Calculated properties

1. N on O's site near the interface of SiO2 on the polar faces of GaN, 6.0 Å into the amorphous SiO2 from interface 2, the N face, (000-1), of GaN against SiO2, at a site bonded to 2 Si: DFT-HSE06 (remark: one site in one model; shallow levels aren't counted; includes a wider rearrangement of the stack; a more oxidized form may be more stable) stable charge state at the VBM of GaN 3 e, stable charge state for the Fermi level at the GaN conduction band minimum -1 e
2. N vacancy near the Si3N4/GaN interface, polar faces of GaN, interface 1, GaN (0001) (Ga face)/amorphous Si3N4, d = 1.2 Å into the Si3N4: HISS (remark: one site in one model; shallow levels aren't counted) stable charge state at the VBM of GaN 3 e, stable charge state for the Fermi level at the GaN conduction band minimum -1 e